First-principles data

reaction of adsorbed cyclo[CH(O)CHCHCHCHCH] with adsorbed O to adsorbed cyclo[CCHCH(O)CHCHCH] and OH on Ru(0001); r2SCAN+rVV10//rev-vdW-DF2 (remark: not checked against measurements); reaction energy (each species adsorbed separately) 1.09 eV
formation of 2 H* from surface-bound H2 on the (110) facet of Mo with C6H6 already adsorbed at an areal density of 2.3 nm⁻², slab cell with a surface area of 1.75 nm²; optB88-vdW//rev-vdW-DF2 (remark: not checked against measurements); reaction energy (each species adsorbed separately) -0.92 eV
Ti(NH)Br4* → Ti(NH)Br3* + Br* on N/Ti-terminated TiN(100); r2SCAN+rVV10//rev-vdW-DF2 (remark: this method puts whole depositions too far uphill); reaction energy (each species adsorbed separately) -0.99 eV
methylated amorphous SiO2 (a model of SiOCH), with 2.8 Si-CH3 and 1.4 OH per nm², carrying the product of O-H* + Ru(cymene)(chd) → O-Ru(cymene)(chd·H)*, reaction Ru(cymene)(chd·H)* + H2 → RuH(cymene)* + chd·H2, in-plane cell area 1.45 nm²; rev-vdW-DF2//r2SCAN+rVV10 (remark: not checked against measurements; one patch of a glass that a learned potential made; the slab may have a lower form); reaction energy (from the separated reactants to the adsorbed products) 0.05 eV; reaction energy (from the separated reactants to the separated products) 0.42 eV; desorption energy of the gaseous product 0.38 eV
reaction Rh(MeCp)(chd)* + O* → Rh(chd)* + cyclo[C(CH3)(O)CHCHCHCH]* on Rh(111), chd: 1,3-cyclohexadiene; optB88-vdW//rev-vdW-DF2 (remark: this method puts whole depositions too far uphill); reaction energy (each species adsorbed separately) -1.19 eV
amorphous HfO2 with 6.7 OH per 100 Å² of surface, reaction MeSH → SMe* + H* (by S-H scission; MeSH = methanethiol), in-plane cell area 1.19 nm²; optB88-vdW//r2SCAN+rVV10 (remark: not checked against measurements; one patch of a glass that a learned potential made; other bonds change too); reaction energy (from the separated reactants to the adsorbed products, with the surface annealed) -0.62 eV